We ran DFT-r2SCAN on Sr2ScVO6 (C2/m) and found that its formation energy is -3.25 eV/atom.
We ran r²SCAN+rVV10 on tetragonal Cs$_2$SbBrCl$_4$ (I4mm) and found that its formation energy is -1.70 eV/atom.
We ran optB86b-vdW on PdSi2Se5 (Cm) and found that its formation energy is -0.36 eV/atom.
When KPtAu (Cmcm) is calculated with DFT-r2SCAN, the formation energy is -0.27 eV/atom.
We ran r²SCAN+rVV10 on LuBrF (R-3m) and found that its formation energy is -2.65 eV/atom.
When rhombohedral Cs$_3$YF$_6$ (R$\bar{3}$c) is calculated with DFT-r2SCAN, the formation energy is -3.56 eV/atom.
When cubic K$_2$SiH$_6$ (Fm$\bar{3}$m) is calculated with DFT-PBE, the formation energy is -0.17 eV/atom.
We ran DFT-r2SCAN on orthorhombic Ti$_2$MoSi$_6$ (C222) and found that its formation energy is -0.51 eV/atom.
When KHSO4 (P21) is calculated with DFT-r2SCAN, the formation energy is -1.66 eV/atom. When KHSO4 (Pbca) is measured, the formation enthalpy is -1158 kJ/mol (298.15 K).
We ran DFT-PBE on trigonal Li$_7$Pb$_2$ (P$\bar{3}$m1) and found that its formation energy is -0.32 eV/atom.
We ran DFT-PBE on hexagonal KBeP (P6$_3$/mmc) and found that its formation energy is -0.45 eV/atom.
When GdThN2 (I41/amd) is calculated with DFT-r2SCAN, the formation energy is -1.76 eV/atom.